[PBEsol] intragranular diffusion of Si in bulk Mo (remark: the same calculation in r2SCAN missed its lab check): energy of substitutional Si above the most favourable Si configuration there = 0.00 eV, relative energy of the substitutional Si–vacancy pair on Mo sites, referenced to the most stable Si state there = 2.83 eV